the dissociation of adsorbed CH2CHCH2 into adsorbed CH2CCH2 and H on Cu(111) was studied in harmonic transition-state theory on RPBE//rev-vdW-DF2, where its log10 of the forward rate constant in s⁻¹ at 200 °C equals -3.4, its log10 of the forward rate constant in s⁻¹ at 300 °C equals -0.5, its log10 of the forward rate constant in s⁻¹ at 400 °C equals 1.5 and its log10 of the reverse rate constant in s⁻¹ at 300 °C, per site at unit coverages equals 7.9.
the decomposition of chemisorbed or physisorbed HfHCl to surface-bound HfH and Cl on Hf/N-terminated HfN(100) was studied in harmonic transition-state theory on r2SCAN+rVV10//rev-vdW-DF2 (remark: the same calculation in rev-vdW-DF2 missed its lab check on barriers; the program warned about an electronic state), where its log10 of the forward rate constant in s⁻¹ at 200 °C equals 0.5, its log10 of the forward rate constant in s⁻¹ at 300 °C equals 2.7, its log10 of the forward rate constant in s⁻¹ at 400 °C equals 4.1 and its log10 of the reverse rate constant in s⁻¹ at 300 °C, per site at unit coverages equals 9.2.
Within harmonic transition-state theory on optB88-vdW//rev-vdW-DF2, Ta(CH3O)3* decomposition to Ta(CH3O)2* and CH3O* over the N-terminated (10-11) facet of epsilon-TaN (remark: the same calculation in rev-vdW-DF2 missed its lab check on barriers) is found to have a log10 of the forward rate constant in s⁻¹ at 200 °C of 6.4, a log10 of the forward rate constant in s⁻¹ at 300 °C of 7.5, a log10 of the forward rate constant in s⁻¹ at 400 °C of 8.4 and a log10 of the reverse rate constant in s⁻¹ at 300 °C, per site at unit coverages of 4.0.
Within harmonic transition-state theory on rev-vdW-DF2, the reaction SiF* + H* → HF* + Si* on Si-terminated NbSi2(10-12) (remark: this method missed its lab check on barriers) is found to have a 200 °C forward rate constant per site at unit coverages, log10(k/s⁻¹) of -10.7, a 300 °C forward rate constant per site at unit coverages, log10(k/s⁻¹) of -6.5, a 400 °C forward rate constant per site at unit coverages, log10(k/s⁻¹) of -3.6 and a log10 of the reverse rate constant in s⁻¹ at 300 °C, per site at unit coverages of 8.2.
Within harmonic transition-state theory on RPBE//rev-vdW-DF2, the CH3CCHC(CH3)O* fragmentation step giving CH3C(CH)O* + CH3C* on a CoAl(110) slab with an Al/Co mixed termination is found to have a log10 of the forward rate constant in s⁻¹ at 200 °C of 9.9, a log10 of the forward rate constant in s⁻¹ at 300 °C of 10.6, a log10 of the forward rate constant in s⁻¹ at 400 °C of 11.1 and a log10 of the reverse rate constant in s⁻¹ at 300 °C, per site at unit coverages of 1.4.
the step in which adsorbed CH2CCH2 and adsorbed O react to give adsorbed CH2CCH and adsorbed OH on Ru(10-11) was studied in harmonic transition-state theory on RPBE//rev-vdW-DF2, where its 200 °C forward rate constant per site at unit coverages, log10(k/s⁻¹) equals 1.2, its 300 °C forward rate constant per site at unit coverages, log10(k/s⁻¹) equals 3.3, its 400 °C forward rate constant per site at unit coverages, log10(k/s⁻¹) equals 4.7 and its log10 of the reverse rate constant in s⁻¹ at 300 °C, per site at unit coverages equals 4.2.
Within harmonic transition-state theory on optB88-vdW//rev-vdW-DF2, formation of cyclo[C(CCH)CHCHCHCH]* and H* from cyclo[C(CHCH)CHCHCHCH]* on the Mo(110) facet (remark: the same calculation in rev-vdW-DF2 missed its lab check on barriers) is found to have a log10 of the forward rate constant in s⁻¹ at 200 °C of 7.4, a log10 of the forward rate constant in s⁻¹ at 300 °C of 8.4, a log10 of the forward rate constant in s⁻¹ at 400 °C of 9.1 and a log10 of the reverse rate constant in s⁻¹ at 300 °C, per site at unit coverages of 4.4.
Within harmonic transition-state theory on optB88-vdW//rev-vdW-DF2, the reaction TaF* + H* → Ta* + HF* on Al-terminated Al3Ta(110) (remark: the same calculation in rev-vdW-DF2 missed its lab check on barriers; the saddle is only one stage's, and another may be higher; DFT didn't follow the whole path) is found to have a 200 °C forward rate constant per site at unit coverages, log10(k/s⁻¹) of -9.5, a 300 °C forward rate constant per site at unit coverages, log10(k/s⁻¹) of -5.4, a 400 °C forward rate constant per site at unit coverages, log10(k/s⁻¹) of -2.5 and a log10 of the reverse rate constant in s⁻¹ at 300 °C, per site at unit coverages of 11.9.